First-principles data

PBEsol run on α-cristobalite SiO2(101) surface with 4.9 single silanol groups per nm², band of the Ta-O stretch of OH bonded to Ta (one mode per cell) at the reacting site after the step Ta-O-H* + HfCl4 → Ta-O-HfCl3* + HCl (earlier: TaCl5 binds at O-H and loses Cl as HCl, then H2O replaces the grafted group's Cl with OH, releasing HCl (four times)), lateral cell size 1.6 nm² (remark: not checked against measurements; the product may have lower forms; less sure, as it couples to atoms that were held) finished: infrared intensity (per cell, field normal to the surface) = 120 km/mol
rev-vdW-DF2 run on clean Si(111)-2×2 with adatoms, band of the antisymmetric Si-H stretch of SiH2 bonded to two Si (one mode per cell) at the reacting site after the step Si2H6(g) → Si2H5* + H* (at an adatom and the nearest rest atom (bare Si and bare Si)), lateral cell size 1.5 nm² (remark: not checked against measurements; the product may have lower forms) finished: infrared intensity (per cell, field normal to the surface) = 0.7 km/mol
PBEsol run on bare (0001) surface of β-Si3N4, band of the rock of CH3 bonded to N (mixed with the antisymmetric N-C stretch of CH3 bonded to N; the 3rd highest in wavenumber of 3 such; one mode per cell) at the reacting site after the step SiMe3(NMe2) → SiMe3* + NMe2*, lateral cell size 1.5 nm² (remark: not checked against measurements; the product may have lower forms; rough, from few k-points) finished: infrared intensity (per cell, summed over both in-plane directions) = 2.9 km/mol